r2SCAN+rVV10 predicts that a free-standing (111) film of 5 cation layers cut from monoclinic (P21/c) HfO2 (with 4 H2O taken up on each face per 49 Å² cell) (remark: not checked against measurements) has a surface excess stress parallel to the cell edge of length 7.26 Å (positive values indicate tension) of 1.23 N/m, a surface stress perpendicular to the 7.26 Å cell edge (tensile positive) of -0.58 N/m and an abs. shear surface stress (along the 7.26 Å cell axis) of 0.32 N/m.